DFT results

DFT-r2SCAN gives neutral hydrogen at an interstitial site (H(i)) in ScAl4N5 (space group Cm) (50-atom cell, from the pure elements) a defect formation energy of 2.4 eV.

DFT-PBEsol gives a neutral Al vacancy (next to 6 Al, 4 Ir and 4 Ni) in Ir2RhNiAl4 (space group P4mm) (32-atom cell, from the pure elements) a defect formation energy of 2.4 eV.

r2SCAN-L predicts that a neutral Ge interstitial in Mn4GeS8 (space group R-3m) (26-atom cell, from the pure elements) (remark: doubtful: it includes the strain energy of another functional's geometry) has a defect formation energy of 0.6 eV.

PET-OMat-S (machine-learned potential) predicts that a neutral vacancy on the magnesium sublattice (V(Mg)) in MgCd3Se4 (space group P3m1) (32-atom cell, from the pure elements) has a defect formation energy of 4.5 eV.

DFT-HSE06 gives a neutral vacancy on the sulfur sublattice (V(S)) in In3GaTe3S (space group Cm) (32-atom cell, from the pure elements) (remark: doubtful: it includes the strain energy of another functional's geometry) a defect formation energy of 2.1 eV.

r2SCAN+SOC predicts that a neutral Mo vacancy in Ta2Mo (space group I4/mmm) (27-atom cell, Ta-rich) has a defect formation energy of 2.6 eV.

OFR2 predicts that neutral boron at an interstitial site (B(i)) in Ti2PtSi2 (space group P4/mbm) (30-atom cell, from the pure elements) (remark: doubtful: it includes the strain energy of another functional's geometry) has a defect formation energy of 0.8 eV.

BEEF-vdW predicts that a neutral vacancy on the selenium sublattice (V(Se)) in Ba4BiSe2 (space group I4_1/amd) (28-atom cell, from the pure elements) (remark: doubtful: it includes the strain energy of another functional's geometry) has a defect formation energy of 4.5 eV.

DFT-PBEsol predicts that a neutral vacancy on the iron sublattice (V(Fe)) in FeRh4CuGa2 (space group P4/mmm) (32-atom cell, from the pure elements) has a defect formation energy of 1.6 eV.

DFT-PBEsol predicts that the neutral indium self-interstitial (In(i)) in SrInBi2 (space group P4/mmm) (32-atom cell, from the pure elements) has a defect formation energy of 0.8 eV.

rev-vdW-DF2 predicts that a neutral vacancy on the palladium sublattice (V(Pd)) in PdCu4 (space group C2/m) (30-atom cell, Pd-rich) (remark: doubtful: it includes the strain energy of another functional's geometry) has a defect formation energy of 1.2 eV.

DFT-HSE06 gives a neutral Zn vacancy in TiRuZn (space group I4mm) (27-atom cell, from the pure elements) (remark: doubtful: it includes the strain energy of another functional's geometry) a defect formation energy of 2.6 eV.